Computed values

low-density a-InGaZnO₄ model with ρ = 4.75 g·cm⁻³, O atom (bonded to 2 In, 1 Ga and 1 Zn; 3.26 Å from the defect) at an O vacancy (charge +2; the missing O was bonded to 1 In, 1 Ga and 1 Zn; nearest metals Zn at 2.0 Å, In at 2.3 Å, Ga at 2.9 Å, Zn at 3.2 Å and Ga at 3.3 Å) by DFT-r2SCAN (remark: such values missed their lab check; a learned potential made the glass; the sign means little, as η is near 1) => ¹⁷O NMR quadrupolar coupling parameter C_Q 1.43 MHz, asymmetry parameter η of the electric field gradient tensor 0.96